MACE-MPA-0 (machine-learned potential) predicts that trigonal PdNiAgIn₂ in P3m1, #156 has an incompressibility of 87 GPa.
PET-OMat-S (machine-learned potential) predicts that ZrRuCu2 in P4/mmm has an incompressibility of 169 GPa.
MACE-MPA-0 (machine-learned potential) predicts that ZrAsSe in Immm has an incompressibility of 77 GPa.
HSE06 hybrid DFT gives monoclinic ZnTa₂O₆ in C2, #5 an incompressibility of 113 GPa.
DFT (PBEsol) gives monoclinic NaTlZnS₂ in C2/m, #12 an incompressibility of 25 GPa.
EAM (force field) gives tetragonal MoAu₆Al in P4/mmm, #123 (remark: not the ground state) an incompressibility of 142 GPa.
DFT (PBEsol) gives orthorhombic ordered Zr₀.₅Hf₀.₅N in Pmma, #51 an incompressibility of 272 GPa.
DFT (PBEsol) gives triclinic CuAg₃Si₂Se₆ in P1, #1 an incompressibility of 60 GPa.
PET-MAD-S 1.6+D3(BJ) (machine-learned potential) gives Ga4TeS3 in P3m1 an incompressibility of 35 GPa.
r2SCAN meta-GGA gives tetragonal Fe₂Ni₃Cu in P4/mmm, #123 an incompressibility of 192 GPa.
SG4 gives rhombohedral Ba₂BiI in R3̄m, #166 an incompressibility of 21 GPa.
optPBE-vdW predicts that tetragonal ordered Ba₀.₅Sr₀.₅WO₄ in I4̄, #82 has an incompressibility of 63 GPa.
PET-OMat-S (machine-learned potential) predicts that triclinic RbMgAsBr₅Cl in P1, #1 has an incompressibility of 14 GPa.
DFT (PBEsol) gives orthorhombic ordered GdP₀.₇₅Sb₀.₂₅ in Cmmm, #65 an incompressibility of 78 GPa.
PET-OMat-S (machine-learned potential) predicts that tetragonal Ta₂Mn in I4/mmm, #139 has an incompressibility of 216 GPa.
DFT-LDA predicts that tetragonal ZnSeO₄ in I4₁/a, #88 has an incompressibility of 58 GPa.